Calculated properties

| compound | symmetry | system | method | result |
|---|---|---|---|---|
| MgSnO | P4/nmm, No. 129 | - | r²SCAN+rVV10 | crystallographic density Dx 4.47 g/cm3; energy above the convex hull of competing phases 525 meV/atom; E_coh 4.20 eV atom⁻¹; density of states at the Fermi energy 0.28 per eV per atom |
| Ta2B2C | P-6m2, No. 187 | (20-21)-oriented surface | DFT (r2SCAN) | surface energy γ 3.28 J m⁻² |
| YRhZnSi | Pnma, No. 62 | - | DFT (r2SCAN) | enthalpy of formation -0.81 eV atom⁻¹ |
| MnCoPt | P-3m1, No. 164 | - | DFT (r2SCAN) | enthalpy of formation -0.26 eV atom⁻¹ |